Calculated properties

## amorphous 3:1:1 indium-gallium-zinc oxide, In atom (bonded to 6 O at 2.05 to 2.34 Å), quenched sample no. 7, free of defects
LAK on r2SCAN geometries results
remark: such values missed their lab check, which had only other elements; a learned potential made the glass
¹¹⁵In quadrupolar coupling constant C_Q: -295 MHz

## polar orthorhombic HfO2 (space group 29) with a cation-site Ti fraction of 12.5%, Hf28Ti4O64 SQS (one configuration), (111) film strained biaxially by +2%, collective polarization reversal, anions crossing the cation planes, Pbcm-mediated
r2SCAN+rVV10 results
remark: not checked against measurements
transition-state energy for polarization switching, relative to the initial polar state: 160.7 meV per formula unit
reaction energy of polarization switching, E_final − E_initial, without dopant rearrangement: 6.1 meV per formula unit
ferroelectric polarization Ps along c, half of the total reversal 2P_s: 79.1 μC/cm2
out-of-plane Ps: 45.2 μC/cm2

## gaseous InCl2(NMe3), name: dichloro(trimethylamine)indium
G0W0@ωB97X-D3(BJ)//ωB97X-D3(BJ) results
remark: not checked against measurements
binding energy of the occupied level numbered 13 from the HOMO, degenerate sets counted once: 15.2 eV
binding energy of the occupied level numbered 14 from the HOMO, degenerate sets counted once: 17.1 eV
binding energy of the occupied level numbered 15 from the HOMO, degenerate sets counted once: 17.6 eV
binding energy of the occupied level numbered 16 from the HOMO, degenerate sets counted once: 20.9 eV
binding energy of the occupied level numbered 17 from the HOMO, degenerate sets counted once: 23.2 eV
binding energy of the occupied level numbered 18 from the HOMO, degenerate sets counted once: 23.9 eV

## amorphous 1:3:6 indium-gallium-zinc oxide, O atom (bonded to 1 In, 1 Ga and 1 Zn; 2.86 Å from the defect) at interstitial H (charge -1; as a hydroxyl; nearest metals Zn at 2.4 Å, In at 2.6 Å, Ga at 2.6 Å, Ga at 2.6 Å and Zn at 2.7 Å)
DFT (r2SCAN) results
remark: not checked against measurements; a learned potential made the glass; metals trap two of the electrons, and in HSE06 such forms are almost never as stable as charge +1; without the cell's charged background, about 0.2 eV higher per unit of positive charge; with the core hole its sign may differ
initial-state ΔBE(O 1s) vs. the O mean in the defect-free film: -0.23 eV
initial-state O 1s core-level shift (CLS) from the same atom's binding energy in the pristine structure: 0.04 eV